Calculated properties

| compound | theory | density [g/cm³] | energy above competing phases [meV/atom] | cohesive energy [eV/atom] | measured |
|---|---|---|---|---|---|
| krausite (KFe(SO4)2·H2O) | r2SCAN+rVV10 | 2.91 | -4 | 4.43 | density 2.84 g/cm³ (krausite) |